Calculated properties

Compound & Functional & Remark & Result \\
\hline
lone Ru adatom on two epitaxial Ni monolayers strained to the in-plane lattice of the underlying Cu(100) & transition-state theory on r2SCAN+rVV10 with PBEsol's prefactor & not checked against measurements; the added element's arrangement is assumed & rate per path of hopping in the easiest direction (25 °C) 0.032 s⁻¹; rate per path of hopping in the easiest direction (100 °C) 21 s⁻¹; rate per path of hopping in the easiest direction (250 °C) 33000 s⁻¹; rate per path of hopping in the easiest direction (400 °C) 1.9e+06 s⁻¹ \\
a single Al adatom on two layers of pseudomorphic Al on Ru(0001) & transition-state theory on RPBE with r2SCAN+rVV10's prefactor & not checked against measurements; the adatom is metastable, as it's lower once it enters or rearranges the surface; the added element's arrangement is assumed; only a scale, as the barrier is under 3 kT & rate per path of hopping in the easiest direction (100 °C) 3.2e+11 s⁻¹; rate per path of hopping in the easiest direction (250 °C) 6.4e+11 s⁻¹; rate per path of hopping in the easiest direction (400 °C) 9.4e+11 s⁻¹ \\